Calculated properties

Formula	Space group	Functional	Remark	Formation energy [eV/atom]
HfZr2S6	P-31m	rVV10	-	-1.70
rhombohedral Cd4ZnSeTe4	R3m, no. 160	DFT-HSE06	-	-0.62
Pb4Se3Te	C2/m	DFT (LDA)	doubtful: it includes the strain energy of another functional's geometry	-0.45
cubic Ba2CaSeO6	Fm-3m, no. 225	DFT (LDA)	-	-2.56